[LAK on r²SCAN geometries] In-Ga-Zn oxide (amorphous, 2:1:1 metal atomic ratio), Zn atom (bonded to 4 O; 3.96 Å from the defect) at an O vacancy holding one H (charge -1; as H on metal; the missing O was bonded to 4 In; nearest metals In at 1.9 Å, In at 2.4 Å, In at 2.7 Å, In at 2.9 Å and In at 3.5 Å) (remark: such values missed their lab check; a learned potential made the glass; it may ionize in a larger cell; metals trap two of the electrons, and in HSE06 such forms are almost never as stable as charge +1): quadrupole coupling C_Q of ⁶⁷Zn = 17.9 MHz
[HSE06 on r²SCAN geometries] amorphous InGaZnO4 (a-InGaZnO4), Zn atom (bonded to 4 O; to 5 O without the defect; 3.50 Å from the defect) at an O vacancy holding one H (charge -1; as H on metal; the missing O was bonded to 1 In, 2 Ga and 1 Zn; nearest metals Zn at 1.8 Å, Ga at 2.2 Å, Ga at 2.4 Å, In at 2.5 Å and Ga at 2.9 Å) (remark: such values missed their lab check; a learned potential made the glass; it may ionize in a larger cell; metals trap two of the electrons, and in HSE06 such forms are almost never as stable as charge +1; includes a lasting rearrangement of the glass): quadrupole coupling C_Q of ⁶⁷Zn = 23.5 MHz
[LAK on r²SCAN geometries] amorphous In-Ga-Zn oxide (In:Ga:Zn = 1:1:2), Zn atom (bonded to 4 O; 3.84 Å from the defect) at an O vacancy (charge 0; the missing O was bonded to 1 In, 1 Ga and 2 Zn; nearest metals Zn at 1.6 Å, In at 1.9 Å, Zn at 2.3 Å, Ga at 2.5 Å and Zn at 3.2 Å) (remark: such values missed their lab check; a learned potential made the glass; it may ionize in a larger cell; includes a lasting rearrangement of the glass; the sign means little, as η is near 1): quadrupole coupling C_Q of ⁶⁷Zn = 20.8 MHz
[HSE06 on r²SCAN geometries] amorphous In-Zn mixed oxide with a molar In-to-Zn ratio of 1:3, Zn atom (bonded to 4 O at 1.95 to 2.03 Å), defect-free, melt-quenched sample 4 (remark: such values missed their lab check; a learned potential made the glass): quadrupole coupling C_Q of ⁶⁷Zn = 24.5 MHz
[HSE06 on r²SCAN geometries] In-Ga-Zn oxide (amorphous, 5:1:3 metal atomic ratio), Zn atom (bonded to 5 O; 2.62 Å from the defect) at interstitial H (charge -1; as a hydroxyl; nearest metals Zn at 2.3 Å, Zn at 2.6 Å, Zn at 2.6 Å, In at 2.7 Å and Ga at 3.0 Å) (remark: such values missed their lab check; a learned potential made the glass; it may ionize in a larger cell; metals trap two of the electrons, and in HSE06 such forms are almost never as stable as charge +1): quadrupole coupling C_Q of ⁶⁷Zn = 15.9 MHz